LAK + Landauer transport predicts that the fcc Ir(111)–C40 VSi2(0001) contact (bottom-to-top order, commensurate at 3:1 surface unit cells, ≤2% strain, close-packed directions aligned) (remark: the same calculation in r2SCAN missed its lab check on sharp joins of pure metals; an idealized interface) has a specific resistance of 2.40 fΩ m², a mean electron reflection probability (incident from the lower Ir) of 87.2 %, a mean electron reflection probability (incident from the upper VSi2) of 31.3 % and a Landauer conductance per area of 0.2472 ×10¹⁵ S/m².
LAK + Landauer transport gives the Σ57 (558)[1-10] symmetric tilt grain boundary in bcc W (remark: the same calculation in r2SCAN missed its lab check) a specific resistance of 1.45 fΩ m², a mean electron reflection probability of 51.4 % and a Landauer conductance per area of 0.3542 ×10¹⁵ S/m².
r²SCAN + Landauer transport gives the Σ11 (113)[1-10] symmetric tilt grain boundary in fluorite NiSi2 (remark: this method missed its lab check on pure metals' clean boundaries) a specific resistance of 3.02 fΩ m², a mean electron reflection probability of 62.0 % and a Landauer conductance per area of 0.2053 ×10¹⁵ S/m².
PBEsol + Landauer transport gives the fcc Ir(111)/B (3.5 atoms/nm²)/fcc Ir(111) interface (from bottom to top, no twist between close-packed directions, aligned leads) (remark: the same calculation in r2SCAN missed its lab check on sharp joins of pure metals; an idealized interface) a specific resistance of 0.140 fΩ m², a mean electron reflection probability of 21.0 % and a Landauer conductance per area of 1.497 ×10¹⁵ S/m².
LAK + Landauer transport predicts that the hcp Ru(0001) / 7.2 Cl atoms per nm² / CsCl-type RuAl(110) junction (listed from the bottom up, matched at 15:8 surface cells, strained by up to 2%, close-packed rows parallel) (remark: the same calculation in r2SCAN missed its lab check on sharp joins of pure metals; an idealized interface; a lower structure may exist) has a specific resistance of 2.89 fΩ m², a mean electron reflection probability (incident from the lower Ru) of 83.2 %, a mean electron reflection probability (incident from the upper RuAl) of 79.1 % and a Landauer conductance per area of 0.2809 ×10¹⁵ S/m².
LAK + Landauer transport predicts that the rock-salt TaC(001) / bcc W(110) junction (lower crystal first, 5:7 ratio of surface cells, max. strain 0.3%, 9° between close-packed directions of adjacent crystals) (remark: the same calculation in r2SCAN missed its lab check on sharp joins of pure metals; an idealized interface) has a specific resistance of 2.31 fΩ m², a mean electron reflection probability (incident from the lower TaC) of 69.8 %, a mean electron reflection probability (incident from the upper W) of 59.9 % and a Landauer conductance per area of 0.2802 ×10¹⁵ S/m².
LAK + Landauer transport predicts that the Σ9 (114)[1-10] symmetric tilt grain boundary in bcc Ta (remark: the same calculation in r2SCAN missed its lab check; may include another fault beside the boundary; may depend on the cell's size) has a specific resistance of 1.37 fΩ m², a mean electron reflection probability of 69.5 % and a Landauer conductance per area of 0.5090 ×10¹⁵ S/m².
LAK + Landauer transport gives the Σ15 (5-12)[11-2] symmetric tilt grain boundary in fcc Al (remark: the same calculation in r2SCAN missed its lab check) a specific resistance of 0.314 fΩ m², a mean electron reflection probability of 30.6 % and a Landauer conductance per area of 0.9744 ×10¹⁵ S/m².
PBEsol + Landauer transport predicts that the D513 Ni2Al3(11-20) / 7.4 F atoms per nm² / D513 Ni2Al3(11-20) junction (bottom layer named first, in-plane close-packed directions parallel) (remark: the same calculation in r2SCAN missed its lab check on sharp joins of pure metals; an idealized interface; a lower structure may exist) has a specific resistance of 1.39 fΩ m², a mean electron reflection probability of 45.1 % and a Landauer conductance per area of 0.3250 ×10¹⁵ S/m².
LAK + Landauer transport predicts that the bcc Mo(110) / 7.5 N atoms per nm² / CsCl-type NiAl(110) junction (lower crystal first, 9:6 ratio of surface cells, max. strain 2.5%, 16° between close-packed directions of adjacent crystals) (remark: the same calculation in r2SCAN missed its lab check on sharp joins of pure metals; an idealized interface; a lower structure may exist) has a specific resistance of 1.63 fΩ m², a mean electron reflection probability (incident from the lower Mo) of 63.9 %, a mean electron reflection probability (incident from the upper NiAl) of 63.1 % and a Landauer conductance per area of 0.3888 ×10¹⁵ S/m².
r²SCAN + Landauer transport predicts that the bcc Mo(110) / Ta-terminated CuAl2-type Ta2Si(110) junction (lower crystal first, 10:3 ratio of surface cells, max. strain 2%, 1° between close-packed directions of adjacent crystals) (remark: this method missed its lab check on sharp joins of pure metals; an idealized interface) has a specific resistance of 2.78 fΩ m², a mean electron reflection probability (incident from the lower Mo) of 80.6 %, a mean electron reflection probability (incident from the upper Ta2Si) of 46.8 % and a Landauer conductance per area of 0.2295 ×10¹⁵ S/m².
PBEsol + spin-orbit coupling + Landauer transport predicts that the Ta-terminated rock-salt TaN(111) / Al-terminated θ-CuAl2(110) junction (lower crystal first, 7:3 ratio of surface cells, max. strain 1.6%, 17° between close-packed directions of adjacent crystals) (remark: the same calculation in r2SCAN missed its lab check on sharp joins of pure metals; an idealized interface; may not be converged; a lower structure may exist) has a specific resistance of 2.46 fΩ m², a mean electron reflection probability (incident from the lower TaN) of 80.7 %, a mean electron reflection probability (incident from the upper CuAl2) of 67.0 % and a Landauer conductance per area of 0.3004 ×10¹⁵ S/m².
LAK + Landauer transport predicts that the (11-23)[1-100] symmetric tilt grain boundary of hcp Ru (remark: the same calculation in r2SCAN missed its lab check) has a specific resistance of 0.656 fΩ m², a mean electron reflection probability of 53.4 % and a Landauer conductance per area of 0.8137 ×10¹⁵ S/m².
r²SCAN + Landauer transport gives the bcc Mo(110) / about 7 Å of melt-quenched MoO2 / fcc Rh(111) junction (mean of 3 small samples, listed from the bottom up, matched at 14:15 surface cells, strained by up to 1.7%, each crystal's close-packed rows turned from the last one's by 11°) (remark: this method missed its lab check on sharp joins of pure metals; a learned potential made the glass) a specific resistance of 10.7 fΩ m².
r²SCAN + Landauer transport gives the Si-terminated fluorite NiSi2(111) / about 10 Å of melt-quenched TiN / Si-terminated fluorite NiSi2(111) junction (mean of 3 small samples, listed from the bottom up, close-packed rows parallel, the two leads twinned) (remark: this method missed its lab check on sharp joins of pure metals; a learned potential made the glass) a specific resistance of 7.60 fΩ m².
LAK + Landauer transport gives the asymmetric 44.4° grain boundary (1 -11 5)/(-1 -1 1) (Σ21) in CsCl-type IrAl (remark: the same calculation in r2SCAN missed its lab check on pure metals' clean boundaries; a form of nearly equal energy has another resistance; may not be converged) a specific resistance of 8.19 fΩ m², a mean electron reflection probability (incident from the (1 -11 5) grain) of 69.7 %, a mean electron reflection probability (incident from the (-1 -1 1) grain) of 70.0 % and a Landauer conductance per area of 0.08525 ×10¹⁵ S/m².